First-principles data

## reduced-density amorphous InGaZnO4 (ρ = 4.75 g cm⁻³), Ga atom (bonded to 4 O; 2.83 Å from the defect) at interstitial H (charge -1; as a hydroxyl; nearest metals In at 2.7 Å, In at 2.8 Å, In at 2.8 Å, Ga at 2.8 Å and Ga at 2.9 Å)
DFT-r2SCAN results
remark: not checked against measurements; a learned potential made the glass; it may ionize in a larger cell; metals trap two of the electrons, and in HSE06 such forms are almost never as stable as charge +1; includes a lasting rearrangement of the glass; without the cell's charged background, about 0.2 eV higher per unit of positive charge; with the core hole its sign may differ
Ga 1s BE shift (initial state only) vs. mean Ga BE of the defect-free film: -0.24 eV
Ga 1s BE shift (initial state only, same atom, defective minus pristine): -0.11 eV